First-principles data

According to PBEsol, Mg2SeTe in P3m1 (-0.5% biaxial strain in the (0001) plane) has a volume of 29.4 Å³ per atom.
At the r2SCAN level, SnCdK₂S₄ in I4̄, tetragonal shows a volume of 28.8 Å³ per atom.